First-principles data

With DFT (r2SCAN), we obtain for chalcopyrite CuAlTe2 a V/N of 27.4 A^3/atom. Calculations on Sc2TeS [R3m] with DFT (r2SCAN) yield a V/N of 21.1 A^3/atom.